{"formula": "Mo(C2H5)F2(ads) → MoF2(ads) + C2H5(ads) on Mo(110)", "xc": "rev-vdW-DF2", "Mo-C distance in the transition state (breaking bond) [Å]": 2.37, "magnitude of the transition state's imaginary frequency (rigid slab) [cm-1]": 142, "net Bader charge on the adsorbate in the transition state [e]": -0.96, "zero-point correction to the forward barrier [eV]": -0.03}
{"formula": "electron-induced dipolar dissociation of gaseous TiF2(OH)2 into F⁻ and TiF(OH)2⁺", "xc": "CCSD(T)//ωB97X-D3(BJ)", "remark": "not checked against measurements", "thermochemical threshold energy at 0 K [eV]": 10.41}